Simulation summary

Formula; Space group; Theory; Result
In5Ga3; Cmmm; r²SCAN; "In-5s N(EF) per eV per In atom 0.12; In-5p N(EF) per eV per In atom 0.29; Ga-4s N(EF) per eV per Ga atom 0.11; Ga-4p N(EF) per eV per Ga atom 0.27"
Sc5SeS4; #71; r²SCAN; "Sc-3d N(EF) per eV per Sc atom 0.92; Se-4p N(EF) per eV per Se atom 0.070; S-3p N(EF) per eV per S atom 0.066"
Ca2FeAuN; #123; r²SCAN; "Ca-3d N(EF) per eV per Ca atom 0.83; Fe-3d N(EF) per eV per Fe atom 0.87; Au-5d N(EF) per eV per Au atom 0.038; N-2p N(EF) per eV per N atom 0.12"
Sc4Ti2Ga3N3; #15; r²SCAN; "Sc-3d N(EF) per eV per Sc atom 0.58; Ti-3d N(EF) per eV per Ti atom 0.98; Ga-4s N(EF) per eV per Ga atom 0.026; Ga-4p N(EF) per eV per Ga atom 0.31; N-2p N(EF) per eV per N atom 0.055"